Calculated properties

[r2SCAN] monoclinic Hg2LuNaO4 (P2/m): energy of formation = -1.75 eV/atom
[HSE06+D3] tetragonal ZnKSb (P4/nmm): energy of formation = -0.45 eV/atom
[rev-vdW-DF2] Ta2WB6 (P6/mmm): energy of formation = -0.46 eV/atom
[r2SCAN] orthorhombic OsCaO3 (Cmcm): energy of formation = -1.98 eV/atom
[r2SCAN+rVV10] cubic CuLi2P (F-43m): energy of formation = -0.55 eV/atom
[r2SCAN+rVV10] rhombohedral BiPb2I (R-3m): energy of formation = -0.26 eV/atom
[r2SCAN] AgRhF4 (P2/m): energy of formation = -1.56 eV/atom
[r2SCAN] rhombohedral CuYBaAs2 (R3m): energy of formation = -1.24 eV/atom
[r2SCAN+rVV10] monoclinic Ga2Ba3Se6 (C2/c): energy of formation = -1.68 eV/atom
[r2SCAN] triclinic Ga2MgTe2Se2 (P1): energy of formation = -0.76 eV/atom
[r2SCAN+rVV10] orthorhombic GaBa2SbS5 (Pnma): energy of formation = -1.53 eV/atom
[r2SCAN] monoclinic Mo2NaS4 (P2/c): energy of formation = -0.82 eV/atom